DFT results

At the rev-vdW-DF2 level, the surface reaction CoCl$_2$(ads) → CoCl(ads) + Cl(ads) on Co/Si-terminated CoSi(100) initially covered with 5.1 I adatoms per nm² (supercell area of 1.17 nm²) (remark: the layer rearranges into a higher form than its reference, and a lower one may exist; the search may have missed a lower arrangement of the layer) shows a Co-Cl distance in the transition state (breaking bond) of 3.15 Å, a magnitude of the transition state's imaginary frequency (rigid slab) of 59 cm-1, a net Bader charge on the adsorbate in the transition state of -1.04 e and a zero-point correction to the forward barrier of 0.00 eV.